Simulation summary

zero-bias MIM junction of FE Hf0.5Zr0.5O2(001) (Pca2_1) with Mo(110) on both sides, 8 cation planes thick, ordered alloy, bcc Mo strained to fit the film, abrupt single-domain model, polarization counted from cubic fluorite, with La in place of all the outermost cations and 1/2 O removed for each outermost cation at its top interface, polarized away from the top interface, at the interface that the polarization points toward by r²SCAN+rVV10 (remark: not checked against measurements; the film reconstructed here) -> interfacial O–Mo contact density (O in the film, Mo in the electrode) 12.6 per nm², d_min(O_film–Mo_electrode) 2.09 Å, average length of interfacial contacts between O atoms of the film and Mo atoms of the electrode 2.18 Å, interfacial Zr–Mo contact density (Zr in the film, Mo in the electrode) 13.9 per nm², d_min(Zr_film–Mo_electrode) 2.79 Å, average length of interfacial contacts between Zr atoms of the film and Mo atoms of the electrode 3.17 Å